* ZnSnN<sub>2</sub> (#115), (101) surface plane: r2SCAN (remark: may be polar) surface energy per unit area 2.01 J m-2